Computed values

With MACE-MPA-0 (machine-learned potential), we obtain for a two-dimensional crystal of Y₃ICl₂ (remark: doubtful: the cell and its end members may not have kept one structure) an energy of mixing from YCl and YI as such sheets of -7.747 meV/atom.